Simulation summary

* In2O3 (Ia-3) with Mo on 6.25% of the In sites (1.9×10²¹ cm⁻³), periodic array of neutral dopants, site beside 6 O, at the undoped r2SCAN lattice, site symmetry -3, no spin-orbit coupling: LAK on r2SCAN geometries (remark: not checked against measurements; another form is close in energy, and other methods may prefer it; dopant states pin the Fermi level, so the carrier count is an estimate) mean energy of the minority-spin Mo d level in the conduction band (above the valence band edge) 5.53 eV, bottom of the minority-spin Mo d level in the conduction band (above the valence band edge) 5.14 eV, top of the minority-spin Mo d level in the conduction band (above the valence band edge) 6.07 eV, occupancy of the minority-spin Mo d level in the conduction band 0.0 %, share on Mo of the minority-spin Mo d level in the conduction band 58 %